DFT results

- a Si dangling bond (backed by three O) with added SH near the interface of SiO2 on Si0.75Ge0.25(001) strained to Si, 3.6 Å into the amorphous SiO2 from interface 2: HISS (remark: one site in one model; shallow levels aren't counted; a lower structure may be missing; its depth differs with its charge) charge state with the lowest formation energy at every Fermi level in the Si0.75Ge0.25 gap 0.00 e